{"compound": "AlGaS2Se", "space_group": "Cm", "method": "HSE06", "calculated band gap [eV]": 2.01}
{"compound": "EuZn2GaSi", "space_group": "I4mm", "method": "PBEsol", "calculated band gap [eV]": 0.00}
{"compound": "Zr2Cu2Si2AsP", "space_group": "P4mm", "method": "PBEsol", "calculated band gap [eV]": 0.00}
{"compound": "HfMnIrRh", "space_group": "F-43m", "method": "HSE06", "calculated band gap [eV]": 0.00}
{"compound": "calcium peroxide", "space_group": "Cmcm", "system": "+3% biaxial strain parallel to (001)", "method": "HSE06", "calculated band gap [eV]": 4.36}
{"compound": "Gd3AlC", "space_group": "Pm-3m", "system": "-1.2% biaxial strain in the (001) plane", "method": "HSEsol", "calculated band gap [eV]": 0.00}
{"compound": "In2Ga3As3Sb2", "space_group": "R3m", "method": "HSE06", "calculated band gap [eV]": 0.00}
{"compound": "cubic ReO3", "space_group": "Pm-3m", "method": "HSEsol", "calculated band gap [eV]": 0.00, "experiment": "band gap = 0 eV (metallic, no gap)"}